{"compound": "HfTi3", "space_group": "P4/mmm", "method": "DFT-PBE", "DOS within ~0.2 eV of EF [states/eV per atom]": 1.794}
{"compound": "α-LiFeO2-type lithium indate", "system": "+2.4% biaxial strain in the (001) plane", "method": "SCAN", "cell volume per atom [Å³ per atom]": 11.0}
{"compound": "RhCuAl₂", "space_group": "P2/m", "method": "MACE-MPA-0 (machine-learned potential)", "bulk modulus [GPa]": 144}
{"compound": "SnGeO₄", "space_group": "P321", "system": "at 0.5 GPa", "method": "rigid-ion Morse (force field)", "cell volume per atom [Å³ per atom]": 22.9}